Calculated properties

When the (103) surface plane of Rh2RuO6 (P42/mnm, No. 136) is calculated with r2SCAN, the surface energy is 1.68 J/m². When SrPb3OSe3 (P4/mmm, No. 123) is calculated with r2SCAN+rVV10, the net magnetic moment is 0.00 μB per atom. We ran r2SCAN on CoRu2 (P-3m1) and found that its shear modulus is 143 GPa and its Young's modulus is 366 GPa. We ran r2SCAN on Ca2MnV3O6 (C2/m, No. 12) and found that its gain of the lowest order found, collinear or not, over the try's own is 10.9 meV per magnetic atom, its gain of a non-collinear order with the crystal held is 9.6 meV per magnetic atom, its angle between the nearest spins that lie on no one line is 91 °, its gain of a non-collinear order over the lowest collinear one is 3.0 meV per magnetic atom, its gain of a non-coplanar order over the lowest flat or collinear one is 2.6 meV per magnetic atom and its lead of the lowest order, collinear or not, over parallel spins is 208 meV per magnetic atom. When BaNi2Cl6 (P-31m, No. 162) is calculated with r2SCAN+U, the density is 3.35 g/cm³ and the energy above competing phases is 56 meV/atom. When ZnAlPO (P2, No. 3) (ISPIN = 1) is calculated with r2SCAN+rVV10, the density is 3.82 g/cm³ and the cohesive energy is 4.42 eV/atom. We ran r2SCAN on CaPt3P2F2 (Pc, No. 7) and found that its computed band gap is 0.00 eV. When the (001) surface plane of BaBiAs2 (C2/m, No. 12) is calculated with r2SCAN, the work function is 2.56 eV. We ran r2SCAN on the (100) surface plane of Ti2Pd2In (P4/mbm, No. 127) and found that its work function is 4.42 eV. When MnPtCu (Pmm2, No. 25) is calculated with r2SCAN, the volume is 13.7 Å³ per atom. We ran r2SCAN on SrAgNbO4 (P3, No. 143) and found that its net magnetic moment is 0.00 μB per atom. We ran r2SCAN+U on CsCeCl3 (Pnma, No. 62) and found that its formation energy is -2.31 eV per atom. We ran r2SCAN on BaRu6O12 (P4/n, No. 85) and found that its largest atomic moment is 0.76 μB, its magnetisation is 0.00 T and its size of the spin polarisation at Fermi level is 0.00 %. When Mo3GaC2 (P-6m2) (no spin) is calculated with r2SCAN, the density is 8.73 g/cm³, the cohesive energy is 5.92 eV/atom and the states at Fermi level is 0.398 per eV per atom. When NiSi2O5 (P2/c, No. 13) is calculated with r2SCAN+U, the computed band gap is 4.28 eV. We ran HSE06 fit to orders on LiMnP (R-3m, No. 166) (transition: Néel) and found that its Curie-Weiss temperature by the fit to orders in HSE06 is -2092 K.